Calculated properties

formula & symmetry & theory & result \\
\hline
LaAu4ZnAl2 & R-3m & r²SCAN & single-crystal elastic constant C11 175 GPa; single-crystal elastic constant C12 88.2 GPa; single-crystal elastic constant C13 78.7 GPa; single-crystal elastic constant C33 131 GPa; single-crystal elastic constant C44 34.5 GPa; single-crystal elastic constant C14 -16.4 GPa \\
WTe2 & C2/m & r2SCAN+rVV10 & single-crystal elastic constant C46 -10.3 GPa \\
C$_{16}$H$_{12}$CdN$_6$O$_4$ & C2/c & r2SCAN+rVV10 & single-crystal elastic constant C44 6.4 GPa; single-crystal elastic constant C55 23.1 GPa; single-crystal elastic constant C66 4.8 GPa; single-crystal elastic constant C15 11.9 GPa; single-crystal elastic constant C25 -3.6 GPa; single-crystal elastic constant C35 22.9 GPa \\
Cu$_3$SiSe$_2$S$_2$ & C2 & r²SCAN & single-crystal elastic constant C11 128 GPa; single-crystal elastic constant C12 70.6 GPa; single-crystal elastic constant C13 54.8 GPa; single-crystal elastic constant C22 103 GPa; single-crystal elastic constant C23 69.6 GPa; single-crystal elastic constant C33 118 GPa \\
ScZr$_2$ & Cmcm & r²SCAN & single-crystal elastic constant C11 152 GPa; single-crystal elastic constant C12 46.7 GPa; single-crystal elastic constant C13 50.1 GPa; single-crystal elastic constant C22 146 GPa; single-crystal elastic constant C23 52.3 GPa; single-crystal elastic constant C33 143 GPa \\
delta-CsPbI3 & Pnma & r2SCAN+rVV10 & single-crystal elastic constant C11 21.2 GPa; single-crystal elastic constant C12 13.9 GPa; single-crystal elastic constant C13 10.9 GPa; single-crystal elastic constant C22 25.1 GPa; single-crystal elastic constant C23 10.9 GPa; single-crystal elastic constant C33 26.2 GPa \\
ZrWO$_4$ & I4$_1$/amd & r2SCAN+U & single-crystal elastic constant C11 580 GPa; single-crystal elastic constant C12 124 GPa; single-crystal elastic constant C13 133 GPa; single-crystal elastic constant C33 574 GPa; single-crystal elastic constant C44 108 GPa; single-crystal elastic constant C66 98.8 GPa \\
Co2Ni5 & C2/c & r²SCAN & single-crystal elastic constant C46 -0.4 GPa \\
Sr$_3$EuRhO$_6$ & R$\bar{3}$c & r²SCAN & single-crystal elastic constant C11 178 GPa; single-crystal elastic constant C12 74.7 GPa; single-crystal elastic constant C13 70.6 GPa; single-crystal elastic constant C33 256 GPa; single-crystal elastic constant C44 69.5 GPa; single-crystal elastic constant C14 9.6 GPa \\
CaRhSn2 & Cmcm & r²SCAN & single-crystal elastic constant C44 44.2 GPa; single-crystal elastic constant C55 67.8 GPa; single-crystal elastic constant C66 34.9 GPa \\
BaPt$_2$Ge$_2$ & C2/m & r²SCAN & single-crystal elastic constant C46 0.3 GPa \\
Zr$_4$BS$_3$ & Cmmm & r²SCAN & single-crystal elastic constant C44 46.7 GPa; single-crystal elastic constant C55 129 GPa; single-crystal elastic constant C66 47.1 GPa \\
Cu$_3$Au$_2$Si & Cm & r²SCAN & single-crystal elastic constant C44 63.5 GPa; single-crystal elastic constant C55 23.9 GPa; single-crystal elastic constant C66 38.6 GPa; single-crystal elastic constant C15 23.6 GPa; single-crystal elastic constant C25 3.0 GPa; single-crystal elastic constant C35 2.9 GPa \\
LaPdPtGe$_2$ & P4/nmm & r²SCAN & single-crystal elastic constant C11 202 GPa; single-crystal elastic constant C12 71.1 GPa; single-crystal elastic constant C13 109 GPa; single-crystal elastic constant C33 177 GPa; single-crystal elastic constant C44 53.2 GPa; single-crystal elastic constant C66 32.3 GPa \\
Ac$_2$Sn$_2$O$_7$ & Fd$\bar{3}$m & r²SCAN & single-crystal elastic constant C11 250 GPa; single-crystal elastic constant C12 120 GPa; single-crystal elastic constant C44 85.7 GPa \\
UBa$_2$K$_3$S$_6$ & C2/m & r2SCAN+rVV10 & single-crystal elastic constant C11 70.8 GPa; single-crystal elastic constant C12 24.9 GPa; single-crystal elastic constant C13 19.8 GPa; single-crystal elastic constant C22 68.2 GPa; single-crystal elastic constant C23 17.2 GPa; single-crystal elastic constant C33 45.5 GPa \\
Ba$_3$Co$_2$RuO$_9$ & Cm & r2SCAN+U & single-crystal elastic constant C44 42.3 GPa; single-crystal elastic constant C55 43.2 GPa; single-crystal elastic constant C66 63.0 GPa; single-crystal elastic constant C15 -3.9 GPa; single-crystal elastic constant C25 1.8 GPa; single-crystal elastic constant C35 2.2 GPa \\
Mn$_2$TeSe$_2$ & Immm & r²SCAN & single-crystal elastic constant C44 9.5 GPa; single-crystal elastic constant C55 32.8 GPa; single-crystal elastic constant C66 19.1 GPa \\
Nd(OH)$_2$Cl (neodymium hydroxychloride) & P2$_1$/m & r²SCAN & single-crystal elastic constant C44 38.5 GPa; single-crystal elastic constant C55 14.5 GPa; single-crystal elastic constant C66 47.5 GPa; single-crystal elastic constant C15 -5.0 GPa; single-crystal elastic constant C25 4.2 GPa; single-crystal elastic constant C35 -2.1 GPa \\
SrSi$_{23}$ & Pm$\bar{3}$n & r²SCAN & single-crystal elastic constant C11 146 GPa; single-crystal elastic constant C12 51.6 GPa; single-crystal elastic constant C44 59.4 GPa \\
LaYCo$_2$Ge$_4$ & Amm2 & r²SCAN & single-crystal elastic constant C11 179 GPa; single-crystal elastic constant C12 57.9 GPa; single-crystal elastic constant C13 84.9 GPa; single-crystal elastic constant C22 163 GPa; single-crystal elastic constant C23 68.2 GPa; single-crystal elastic constant C33 165 GPa \\
C₁₂H₉EuN₂O₈ & No. 9 & r2SCAN+rVV10 & single-crystal elastic constant C46 -3.7 GPa \\
LiZnBO$_3$ & P$\bar{1}$ & r²SCAN & single-crystal elastic constant C44 50.3 GPa; single-crystal elastic constant C55 58.1 GPa; single-crystal elastic constant C66 42.1 GPa; single-crystal elastic constant C14 19.0 GPa; single-crystal elastic constant C15 15.9 GPa; single-crystal elastic constant C16 -14.7 GPa \\
C6H9N5O4 & P-1 & r2SCAN+rVV10 & single-crystal elastic constant C24 7.8 GPa; single-crystal elastic constant C25 1.2 GPa; single-crystal elastic constant C26 3.8 GPa; single-crystal elastic constant C34 0.6 GPa; single-crystal elastic constant C35 -7.9 GPa; single-crystal elastic constant C36 1.1 GPa \\
Cu2Se3O6 & P-1 & r2SCAN+rVV10 & single-crystal elastic constant C11 49.4 GPa; single-crystal elastic constant C12 22.3 GPa; single-crystal elastic constant C13 23.5 GPa; single-crystal elastic constant C22 33.2 GPa; single-crystal elastic constant C23 11.6 GPa; single-crystal elastic constant C33 64.6 GPa \\
SrSc$_2$Se$_4$ & Pnma & r2SCAN+rVV10 & single-crystal elastic constant C44 44.2 GPa; single-crystal elastic constant C55 30.2 GPa; single-crystal elastic constant C66 34.1 GPa \\
ordered ZrSe$_{1.5}$S$_{1.5}$ & Pm & r2SCAN+rVV10 & single-crystal elastic constant C11 90.7 GPa; single-crystal elastic constant C12 22.4 GPa; single-crystal elastic constant C13 13.4 GPa; single-crystal elastic constant C22 138 GPa; single-crystal elastic constant C23 16.0 GPa; single-crystal elastic constant C33 45.3 GPa \\
Ag$_2$CuAsO$_4$ & P1 & r²SCAN & single-crystal elastic constant C11 112 GPa; single-crystal elastic constant C12 77.2 GPa; single-crystal elastic constant C13 75.0 GPa; single-crystal elastic constant C22 110 GPa; single-crystal elastic constant C23 65.8 GPa; single-crystal elastic constant C33 85.7 GPa \\
orthorhombic La-123 & - & r²SCAN & single-crystal elastic constant C11 214 GPa; single-crystal elastic constant C12 111 GPa; single-crystal elastic constant C13 72.8 GPa; single-crystal elastic constant C22 238 GPa; single-crystal elastic constant C23 69.4 GPa; single-crystal elastic constant C33 179 GPa \\
CsRe$_3$O$_6$F$_{10}$ & P$\bar{1}$ & r²SCAN & single-crystal elastic constant C45 0.9 GPa; single-crystal elastic constant C46 -0.2 GPa; single-crystal elastic constant C56 0.6 GPa \\
La$_2$CCl & R$\bar{3}$m & r²SCAN & single-crystal elastic constant C11 116 GPa; single-crystal elastic constant C12 39.6 GPa; single-crystal elastic constant C13 49.9 GPa; single-crystal elastic constant C33 99.1 GPa; single-crystal elastic constant C44 41.4 GPa; single-crystal elastic constant C14 15.8 GPa \\
Nb$_6$Mo$_5$Ru & Immm & r²SCAN & single-crystal elastic constant C44 71.3 GPa; single-crystal elastic constant C55 138 GPa; single-crystal elastic constant C66 72.1 GPa \\